First-principles data

Compound & Space group & System & Functional & Remark & Result \\
\hline
Ba3Zr2Nb2O12 & R-3m & - & PBEsol & - & directional harmonic mean hole mass ⟨1/mh*⟩⁻¹ 1.333 m0 \\
BaBe3O4 & P-62c, #190 & nitrogen atom occupying an oxygen lattice site (5-fold site), substitution level 1/32 & r2SCAN & - & total spin moment per cell 1 Bohr magnetons; highest spin moment of any atom 0.547 Bohr magnetons \\
TaMoCN & R3m, #160 & germanium atom occupying a carbon lattice site, substitution level 1/7 & PET-MAD-S 1.6 (machine-learned potential) & - & energy of substitution 2.4 eV \\
HfTi4N5 & C2/m, #12 & carbon atom occupying a nitrogen lattice site (next to 2 Hf and 4 Ti), substitution level 1/15 & PBE & - & energy of substitution 1.5 eV \\
InGaAl2N4 & Pm & neutral N vacancy (site 3 of 4), 32-atom cell, from the pure elements & MS2 & doubtful: it includes the strain energy of another functional's geometry & defect formation enthalpy ΔHf 3.9 eV \\
Pb2SSe & R-3m, #166 & neutral sulfur-site vacancy, 28-atom cell, chemical potentials of the pure elements & PBEsol & - & defect formation enthalpy ΔHf 2.1 eV \\
thortveitite-type magnesium pyroarsenate & C2/m, #12 & neutral oxygen interstitial, simulation box of 33 atoms & r2SCAN & - & max. displacement of host atoms 0.455 Å \\
ScInN2(110) slab & P4/mmm, #123 & 6.8 Å thick film & PBEsol & - & average nearest-neighbour interatomic distance 2.223 Å; film thickness (nucleus to nucleus) 4.614 Å; minimum interatomic distance 2.168 Å \\